{"formula": "pristine Ru(0001)", "case": "N atom (bonded to 2 C and Si, and to Ru of the surface) of intact adsorbed SiMe3(NEt2), at a coverage of 0.99/nm²", "xc": "RPBE ΔSCF on r2SCAN+rVV10 geometries", "remark": "its lab check passed, but had no case like this", "binding energy of the N 1s photoemission line (zero at the Fermi level, calibrated using one measured line) [eV]": 399.06}
{"formula": "gaseous pyrrole", "case": "N atom (bonded to H and 2 C), isolated-molecule calculation", "xc": "HSE06 ΔSCF on r2SCAN+rVV10 geometries", "EB(N 1s) (E_vac = 0, calibrated to one experimental line) [eV]": 406.18, "N 1s core-level shift with respect to N bound to 3 H atoms in gaseous NH3 [eV]": 0.66}
{"formula": "amorphous SiO2 with a surface OH density of 4.1 nm⁻²", "case": "N atom (in C4H12N2Zr; bonded to 2 C and Zr; one of 2 alike) of the adsorbed product of the step O-H* + O-Zr(NMe2)3* → (O)2Zr(NMe2)2* + HNMe2 (earlier: Zr(NMe2)4 binds at O-H and loses NMe2 as HNMe2), at a coverage of 0.69/nm²", "xc": "PBEsol ΔSCF on r2SCAN+rVV10 geometries", "remark": "its lab check passed, but had no case like this; one small patch, and a learned potential made the glass; the surface is metastable, as it has a lower form; the product may have lower forms", "N 1s core-electron binding energy (CEBE) from the adsorbate-free substrate's vacuum level on a scale anchored to one measured line [eV]": 403.59}
{"formula": "Ir(111), with a quarter layer of O in fcc hollows (2×2)", "case": "N atom (bonded to 2 H, and to 2 Ir of the surface) of intact adsorbed NH2, coverage 0.98 per nm²", "xc": "PBEsol ΔSCF on r2SCAN+rVV10 geometries", "binding energy of the N 1s photoemission line (zero at the Fermi level, calibrated using one measured line) [eV]": 398.58}
{"formula": "AlN(10-10), with one NH2 on each top Al and one H on each top N", "case": "N atom (in C3H9AlNO; bonded to 2 H and Al; accepting an H bond from N, donating an H bond to N) of the adsorbed product of the step N-AlMe(OiPr)* + NH3 → N-Al(NH2)(OiPr)* + CH4 (earlier: AlMe2(OiPr) monomer binds at N-H and loses Me as CH4), coverage 1.08 per nm²", "xc": "r2SCAN ΔSCF on r2SCAN+rVV10 geometries", "remark": "its lab check passed, but had no case like this; the product may have lower forms", "N 1s core-electron binding energy (CEBE) from the adsorbate-free substrate's vacuum level on a scale anchored to one measured line [eV]": 401.83, "N 1s binding energy shift relative to the substrate peak [eV]": 0.97, "initial-state component of the N 1s binding energy shift with respect to the substrate line [eV]": -0.08, "screening component of the substrate-referenced nitrogen 1s binding-energy shift [eV]": 1.05}
{"formula": "β-Si3N4(0001) with 6.0 NH2 and 6.0 NH per nm²", "case": "surface N atom (bonded to 2 H, and to Si of the adsorbate; accepting an H bond from N, donating an H bond to N; 0.9 Å above the adsorbate-free surface's top heavy atom) beside reacted SiCl2 (turned into Cl2H2NSi (with NH2 from the slab, on Si)), coverage 0.67 per nm²", "xc": "r2SCAN ΔSCF on r2SCAN+rVV10 geometries", "remark": "its lab check passed, but had no case like this; other products may be lower", "N 1s core-electron binding energy (CEBE) from the adsorbate-free substrate's vacuum level on a scale anchored to one measured line [eV]": 402.57, "N 1s binding energy shift relative to the substrate peak [eV]": 2.15, "initial-state component of the N 1s binding energy shift with respect to the substrate line [eV]": 1.32, "screening component of the substrate-referenced nitrogen 1s binding-energy shift [eV]": 0.83}
{"formula": "clean CoSi2(111) surface with Si–Co–Si trilayer termination", "case": "N atom (in C8H21N2Si; bonded to H, C and Si) of reacted SiH2(NHtBu)2 (split into C8H21N2Si (on Co and Si) and H (on Co and Si)), at a coverage of 0.91/nm²", "xc": "PBEsol ΔSCF on r2SCAN+rVV10 geometries", "remark": "its lab check passed, but had no case like this; other products may be lower", "binding energy of the N 1s photoemission line (zero at the Fermi level, calibrated using one measured line) [eV]": 397.94}
{"formula": "amorphous HfO2 sandwiched between TiN(001) electrodes with 5.2 additional O atoms/nm²", "case": "N atom (bonded to 4 Ti at 1.98 to 2.07 Å; 2.2 Å from the defect's centre; in the electrode's outer plane) at a Ti vacancy (in the electrode's outer plane) in a stack", "xc": "LAK ΔSCF on r2SCAN geometries", "remark": "atoms' shifts narrowly missed their lab check; one small model of the interface; the stack has a lower, rebuilt form; atoms move off their sites", "nitrogen 1s photoelectron binding energy Eb below the Fermi level, calibrated to one experimental reference line [eV]": 395.80, "N 1s BE shift vs. the mean BE inside the defect-free electrode [eV]": -1.44}